With SevenNet-0 (machine-learned potential), we obtain for monoclinic Li<sub>2</sub>VCoS<sub>4</sub> [C2/m, monoclinic] a heat of formation of -0.89 eV atom⁻¹.